First-principles data

We ran sX-LDA on BaSeP2O8 [C2/m] (remark: doubtful) and found that its conduction-band effective mass is 0.96 m_0.
When a neutral Se vacancy (site 1 of 2) in YScCu2O2Se2 [P4mm] (relative to the pure elements, supercell of 32 atoms) is calculated with HSE06 hybrid DFT (remark: doubtful: it includes the strain energy of another functional's geometry), the formation energy is 2.43 eV.
We ran OFR2 on Al-site Bi in NiAs-type aluminum arsenide (1/18 substitution) (remark: doubtful) and found that its electronic density of states near the Fermi level (within about 0.4 eV) is 0.220 states/eV per atom.
We ran r2SCAN+D3(BJ)-ATM on RbK2PtO4 [I-4m2] (remark: doubtful: it includes the strain energy of another functional's geometry) and found that its heat of formation is -1.16 eV atom⁻¹.
When Ca2Al3 (100) [Fdd2] (5.1 Å thick layer) is calculated with DFT-LDA, the electronic density of states near the Fermi level (within about 0.2 eV) is 0.601 states/eV per atom.
We ran r2SCAN+D3(BJ)-ATM on Al-site Ge (site 6 of 7) in GaAl7P3As5 [Pm] (1/14 substitution) and found that its substitutional energy is 2.20 eV.
When a (001) film of Mg2ZnO3 (about 13 Å thick ({100} on the underlying cubic axes), with Cd for the outermost Zn) is calculated with DFT-LDA, the CBM depth below vacuum is 3.11 eV.
We ran optB88-vdW on Al-site Ge (next to 2 Al, 6 Co and 4 Ni) in CoNiAl [I4_1md] (12.5% Ge substitution) and found that its electronic density of states near the Fermi level (within about 0.4 eV) is 1.150 states/eV per atom, its near-E_F spin polarization is -38.85 %, its cell spin magnetic moment is 7.482 μ_B and its highest spin moment of any atom is 1.019 μ_B.
We ran DFT (PBEsol) on LaNi2Ga [R-3m] and found that its C13 is 58.84 GPa, its C33 is 127.8 GPa, its C44 is 21.39 GPa, its polycrystalline Poisson's ratio ν (Hill average) is 0.335, its longitudinal acoustic velocity (polycrystalline average) is 4.260 km/s and its speed of sound (shear waves, polycrystal) is 2.122 km/s.
When a sheet of cadmium bromide [R-3m] (1L) is calculated with HSE06+D3, the conduction-band effective mass is 0.36 m_0.
When the (100) surface of Ni3CuAl2 [Cmmm] (5.2 Å film) is calculated with HSE06 hybrid DFT, the electronic density of states near the Fermi level (within about 0.2 eV) is 0.446 states/eV per atom.
When CuCdAlS3 [Cm] is calculated with BEEF-vdW, the conduction-band effective mass is 0.19 m_0.
When a neutral N vacancy (next to 1 Ti and 5 Zr) in Zr3TiN4 [Cmmm] (32-atom supercell) is calculated with DFT-LDA, the electronic density of states near the Fermi level (within about 0.4 eV) is 0.375 states/eV per atom.
We ran HSE06 hybrid DFT on Ni substituting for Co in Ta2CoSi2 [C2/m] (1 in 6) and found that its electronic density of states near the Fermi level (within about 0.4 eV) is 0.313 states/eV per atom.
We ran DFT (PBEsol) on WPd4 [I4/m] and found that its atomic volume is 14.5 Å³ per atom.
We ran BEEF-vdW on Al-site Zn (site 4 of 7) in WAl4 [Cm] (1/24 substitution) and found that its electronic density of states near the Fermi level (within about 0.4 eV) is 0.367 states/eV per atom.